Sc₃In₃TiSe₈ (R3̄m) | r2SCAN+rVV10 | reflectance at a wavelength of 450 nm 36 % | reflectance at a wavelength of 550 nm 33 % | reflectance at a wavelength of 633 nm 32 % | reflectance at a wavelength of 650 nm 33 %